DFT results

IrV<sub>2</sub>S<sub>6</sub> in #2; r²SCAN+rVV10; computed monolayer band gap 0.84 eV; computed smallest direct gap of the isolated layer 0.90 eV; computed monolayer band gap with spin-orbit coupling 0.84 eV
Fe<sub>3</sub>GeTe<sub>2</sub> in #194; r²SCAN+rVV10; computed monolayer band gap 0.00 eV
CeCdCl6 in C2/m; HSE; computed monolayer band gap 2.95 eV
Cd<sub>2</sub>MnI<sub>6</sub> in #162; HSE; computed monolayer band gap 3.30 eV
GaS in P63/mmc; HSE; computed monolayer band gap 3.26 eV
CoC<sub>4</sub>N<sub>2</sub>H<sub>4</sub>Cl<sub>2</sub> in #65; r²SCAN+rVV10; computed monolayer band gap 1.48 eV
SiSe<sub>2</sub> in #115; r²SCAN+rVV10; computed monolayer band gap 1.47 eV; computed smallest direct gap of the isolated layer 1.91 eV
CoAl<sub>2</sub>Se<sub>4</sub> in #166; HSE; computed monolayer band gap 2.09 eV
Sn<sub>2</sub>TeS<sub>3</sub> in #12; HSE; computed monolayer band gap 1.27 eV
InSiS<sub>3</sub> in #162; HSE; computed monolayer band gap 2.87 eV
NbTe<sub>5</sub> in #63; r²SCAN+rVV10; computed monolayer band gap 0.00 eV
Y<sub>2</sub>CoC in #71; r²SCAN+rVV10; computed monolayer band gap 0.00 eV
C<sub>10</sub>H<sub>8</sub>MnN<sub>6</sub>O<sub>4</sub>S<sub>2</sub> in #2; HSE; computed monolayer band gap 2.01 eV
InGa<sub>2</sub>Te<sub>3</sub> in #12; HSE; computed monolayer band gap 2.01 eV
AcTeI in #59; HSE; computed monolayer band gap 3.06 eV
PdF<sub>2</sub> in #14; HSE; computed monolayer band gap 3.17 eV
C<sub>20</sub>H<sub>20</sub>N<sub>4</sub>O<sub>18</sub>Tb<sub>2</sub> in #2; HSE (remark: 4f levels left out); computed monolayer band gap 4.71 eV
MnGeCl<sub>4</sub> in #12; r²SCAN+U+rVV10; computed monolayer band gap 3.51 eV; computed smallest direct gap of the isolated layer 3.54 eV
ZrSeS in #31; HSE; computed monolayer band gap 1.30 eV
CrTeBr in P3m1; HSE; computed monolayer band gap 1.28 eV
MgSb<sub>2</sub>F<sub>12</sub> in #2; HSE; computed monolayer band gap 7.33 eV
SrSe<sub>2</sub>F<sub>10</sub> in #15; HSE; computed monolayer band gap 6.65 eV
PdSe<sub>2</sub>Cl<sub>2</sub> in #12; r²SCAN+rVV10; computed monolayer band gap 0.32 eV; computed smallest direct gap of the isolated layer 0.48 eV
TiCl<sub>3</sub> in #15; HSE; computed monolayer band gap 2.62 eV